Computed values

| Crystal | Space group | Case | Theory | Result |
|---|---|---|---|---|
| NbTiO4 (100) surface | No. 51 | 5.8 Å thick layer | PBEsol+DMFT | largest lasting moment of a d shell in the paramagnet 0.093 μB; largest instantaneous moment of a d shell 1.171 μB; mass enhancement of the quasiparticles 1.023 |
| MoTiS2Te2 | No. 187 | W substituting for Mo (W_Mo), sublattice concentration 1/4 | rev-vdW-DF2 | density of states within about 0.4 eV of the Fermi level 0.633 states/eV per atom; spin polarisation near the Fermi level 8.63 %; net spin moment of the cell 0.839 μB; largest spin moment on one atom 0.175 μB |
| HfNb2C3 | P-3m1 | - | GGA-PBEsol | lowest optical phonon at the zone centre (negative if imaginary) 129.9 cm⁻¹ |
| Ga2Zn2Y | No. 129 | - | r²SCAN | density of states within about 0.4 eV of the Fermi level 0.240 states/eV per atom |